When BiAsAl2O6 (Pm, No. 6) is calculated with MACE-MPA-0 (machine-learned potential), the cell volume per atom is 12 A^3/atom.

When the point defect In_Ga× in In2GaAlSb4 (R3m, No. 160) (32-atom cell, chemical potentials of the pure elements) is calculated with DFT-PBEsol, the E_form is 0.0 eV.

We ran DFT (LDA) on a freestanding sheet of NbSe2 (P63/mmc, No. 194) (2-layer) and found that its near-Fermi-level density of states (DOS, window half-width ≈ 0.2 eV) is 0.867 states/eV per atom.

We ran SevenNet-l3i5 (machine-learned potential) on ScAlZnO4 (R3m) and found that its cell volume per atom is 11 A^3/atom.

When altaite (PbTe) is calculated with r2SCAN+rVV10, the calculated E_g^dir is 0.961 eV. Experiment gives it a smallest direct gap of 0.32 eV (rocksalt, 300 K).

When a freestanding sheet of Sb3GaSeS3Te2 is calculated with r2SCAN+D3(BJ) (remark: doubtful), the IP is 5.0 eV.

We ran rev-vdW-DF2 on a freestanding sheet of rhombohedral GeSe (3-layer) and found that its average nearest-neighbor distance is 2.588 Å, its vertical height h between the lowest and highest atoms is 9.177 Å and its mean interlayer distance is 3.887 Å.

We ran DFT (r2SCAN) on LiMg14Zr (Amm2, No. 38) and found that its cell parameter a is 10.12 Å, its unit-cell parameter b is 6.417 Å and its lattice parameter c is 11.01 Å.

We ran WC on the point defect N_O (site 2 of 2) in ScAl3O6 (R3, No. 146) (16.7% N substitution) and found that its total magnetic moment per cell is 1 μB and its maximum atom-resolved spin moment is 0.266 μB.

When La5YO9 (R3, No. 146) is calculated with DFT-PBE, the cell parameter a is 6.748 Å and the lattice parameter c is 18.41 Å.

We ran DFT (r2SCAN) on the (0001) surface of Na3As-type Rb3As (P63/mmc) (5.4 Å film) and found that its electron affinity χ is 1.6 eV.

We ran DFT-PBEsol on the (11-20) surface of GaAl2AsSb2 (P3m1) (8.6 Å film) and found that its IP is 4.9 eV.